Calculated properties

Y3InBi4(100) [Pm-3m]
functional: r2SCAN meta-GGA
surface energy γ: 0.47 J/m²

Os4GaSi3 [P4/mmm]
functional: DFT (PBEsol)
enthalpy of formation: -0.32 eV atom⁻¹

Bi7Te10I [P3m1]
functional: HSE06 hybrid DFT
calculated minimum direct band gap: 0.88 eV

Li4Ag2PoTe2 [P-3m1]
functional: Meep, on r2SCAN+D4 with the gap of HSE06
wire-grid polarizer extinction ratio at 248 nm: 55.5 dB
248 nm transmittance as a wire-grid polarizer: 40 %

Al6Sb4Te3 [Imm2]
functional: r2SCAN+rVV10
r2SCAN-BTE κl ∥ a at 300 K: 13.33 W/m·K
κL along b at 300 K (r2SCAN, phonon BTE): 5.06 W/m·K
phonon thermal conductivity along the c axis at 300 K from r2SCAN Boltzmann transport calculations: 7.67 W/m·K
r2SCAN BTE mean free path Λ50 at 50% thermal conductivity accumulation at 300 K: 60.6 nm
average lattice thermal conductivity κL at 300 K without isotope scattering (Boltzmann transport equation, r2SCAN): 9.02 W/m·K
Γ_4ph/Γ_total of heat-carrying phonons at 300 K (r2SCAN, BTE): 18.0 %

Fe2Ga3N5 [Cmc21]
functional: r2SCAN meta-GGA
D_calc: 5.74 g/cm^3
energy above the convex hull of competing phases: 30 meV atom⁻¹
cohesive energy per atom: 4.60 eV atom⁻¹

B2 MgHg
functional: r2SCAN meta-GGA
D_calc: 9.14 g/cm^3
energy above the convex hull of competing phases: -29 meV atom⁻¹
cohesive energy per atom: 1.31 eV atom⁻¹
electronic DOS g(EF): 0.31 per eV per atom

TiW3 [R-3m], (01-12) surface
functional: r2SCAN meta-GGA
surface energy γ: 3.35 J/m²